compound & space group & theory & formation energy per atom [eV atom⁻¹] \\
\hline
Ge1 Ir1 Pd1 Si1 & P4mm & SG4 & -0.4 \\